Calculated properties

Compound & Method & Remark & Result \\
\hline
monolayer SnSe2 on Mo(110) & r2SCAN+rVV10 with HSE06 band edges & the sheet didn't stay whole; this method failed a lab check: a barrier's change between two contacts, against spectra & n-type Schottky barrier 0.494 eV; p-type Schottky barrier 0.941 eV \\
scandium on a zinc telluride (001) substrate & r2SCAN with HSE06 band edges & this method failed a lab check: a barrier's change between two contacts on one III–V crystal; this method failed a lab check: a barrier's change between two nitrides or other such compounds on Si or Ge & n-type Schottky barrier 1.06 eV; p-type Schottky barrier 0.895 eV \\
gold(100) [Fm$\bar{3}$m]/Na$_{2}$PtO$_{2}$(010) [Immm] interface, fit 2 & r2SCAN+rVV10 with HSE06 band edges & this method failed a lab check: a barrier's change between two metals on one substrate & n-type Schottky barrier 2.20 eV; p-type Schottky barrier 0.989 eV \\
platinum(111)/yttrium orthosilicate ($\bar{1}$11) (X2 oxyorthosilicate type) & r2SCAN+rVV10 with HSE06 band edges & - & n-type Schottky barrier 3.90 eV \\
Fm-3m YSb(100) on R3m KNO3(11-20) & r2SCAN+rVV10 with HSE06 band edges & this method failed a lab check: a barrier's change between two metals on one substrate & n-type Schottky barrier 0.496 eV; p-type Schottky barrier 4.56 eV \\
1L-MoSSe (S side down)/aluminum(111) & r2SCAN+rVV10 with HSE06 band edges & this method failed a lab check: a barrier's change between two contacts, against spectra & n-type Schottky barrier 0.288 eV; p-type Schottky barrier 1.66 eV \\
1L-SnS/nickel disilicide (111) & r2SCAN+rVV10 with HSE06 band edges & this method failed a lab check: a barrier's change between two contacts, against spectra & n-type Schottky barrier 0.877 eV; p-type Schottky barrier 1.26 eV \\
Pnma Pt3Ge2(100) on F-43m BeSe(110), fit 3 & r2SCAN+rVV10 with HSE06 band edges & this method failed a lab check: a barrier's change between two metals on one substrate & n-type Schottky barrier 1.72 eV; p-type Schottky barrier 1.62 eV \\